Compound & Space group & System & Method & Result \\
\hline
diamond-cubic germanium & Fd$\bar{3}$m & $\mathrm{O_{i}}^{0}$, 32-atom simulation cell & GGA-PBEsol & maximum host-atom displacement Δr$_{max}$ 0.431 angstrom \\
ZnO & P42/mnm & P substituting for O, 1 in 16 & GGA-PBEsol & cell parameter a 5.562 angstrom; c lattice constant 3.294 angstrom; average distance from the impurity site to the 4 nearest atoms 2.251 angstrom; relative change in mean atomic volume 3.259 % \\